{"compound": "zincblende ZnO with 58.3% Mg cation substitution", "system": "stress-free, one quasi-random Mg28Zn20O48 cell", "method": "r2SCAN+rVV10", "volume per cation site [Å³]": 23.47}